Calculated properties

1. ordered Al1.5Ga0.5PBr, ultrathin sheet: HSEsol (remark: doubtful: it includes the strain energy of another functional's geometry) enthalpy of mixing from the two-dimensional end members Al2PBr and Ga2PBr of the same structure type -24.61 meV atom⁻¹
2. AlGaPBr, ultrathin sheet: rev-vdW-DF2 (remark: doubtful: it includes the strain energy of another functional's geometry) enthalpy of mixing from the two-dimensional end members Al2PBr and Ga2PBr of the same structure type -8.306 meV atom⁻¹